r2SCAN+rVV10 gives cubic Fr$_2$LiYBr$_6$ (#225) a francium electric field gradient (V$_{zz}$) of 0.00 ×10²¹ V/m², a lithium electric field gradient (V$_{zz}$) of 0.00 ×10²¹ V/m², an yttrium electric field gradient (V$_{zz}$) of 0.00 ×10²¹ V/m², a bromine electric field gradient (V$_{zz}$) of 10.6 ×10²¹ V/m², an asymmetry parameter of the electric field gradient at Br of 0.00 and a Br quadrupolar coupling constant C$_Q$ (absolute value) of 79.2 MHz. r2SCAN meta-GGA predicts that monoclinic Cu$_3$Ag$_2$Au$_4$ (#12) has a formation enthalpy of -0.01 eV/atom. r2SCAN meta-GGA predicts that FeZnSb2 (P-3m1) has an average partial charge on iron by Bader partitioning of 0.20 e, an average partial charge on zinc by Bader partitioning of 0.23 e and an average partial charge on antimony by Bader partitioning of -0.22 e. HSE06 hybrid DFT gives RbPbTaO4 (P21/m) a theoretical lowest direct bandgap of 4.75 eV, a theoretical band-gap energy (incl. SOC) of 4.57 eV and a theoretical minimum direct band gap with spin-orbit coupling of 4.61 eV. r2SCAN+U predicts that Ca$_2$MoO$_6$Ti (P$\bar{1}$, no. 2) has an electron DOS mass m$_{de}$ of 5.3 m_e, an effective density of states for electrons at T = 300 K of 3.1e+20 cm^-3, an E(next same-spin CB) − E(lowest CB) of 0.00 eV, a hole eff. mass of 4.0 m_e, a hole DOS mass m$_{dh}$ of 4.1 m_e and an effective density of states for holes at T = 300 K of 2.1e+20 cm^-3. r2SCAN+U predicts that rhombohedral Sr$_6$Mn$_5$O$_{15}$ (#155) has an electron DOS mass m$_{de}$ of 5.6 m_e, an effective density of states for electrons at T = 300 K of 3.3e+20 cm^-3, an E(next same-spin CB) − E(lowest CB) of 0.00 eV, a hole DOS mass m$_{dh}$ of 26 m_e, an effective density of states for holes at T = 300 K of 3.4e+21 cm^-3 and a spacing between the uppermost valence band and the next one of like spin of 0.00 eV. r2SCAN meta-GGA predicts that rhombohedral Mn$_2$Cu$_4$InSn (#166) has a product of resistivity and electron mean free path along the least favourable axis of 12.8 ×10⁻¹⁶ Ω m² and a transport spin polarization P$_t$ of 55 %. r2SCAN meta-GGA predicts that tetragonal Ca$_3$Rh$_2$Au (#123) has a cell volume per atom of 20.8 Å³ per atom.